Task: estimate the r²SCAN with half a core hole result for an O atom (neighbours Zn at 1.94 Å (which has 4 O), Zn at 2.01 Å (5 O), Zn at 2.04 Å (4 O), In at 2.05 Å (4 O)) in amorphous InGaZnO_x (In/Ga/Zn molar ratio 5/1/6) (sample 4, generated by quenching, no defect introduced, smeared by 1 eV, energy axis anchored to the peak position measured for ZnO) (remark: such values missed their lab check; a learned potential made the glass).
Answer: O K-edge XANES onset energy at σ = 0.25 Mb 531.50 eV, O K-edge XAS intensity-weighted average energy (IWAE, 528–548 eV) 538.88 eV, location of the 1st of 2 maxima in the O K-edge absorption cross-section 535.9 eV and energy position of oxygen K-edge XANES peak 2 of 2 546.6 eV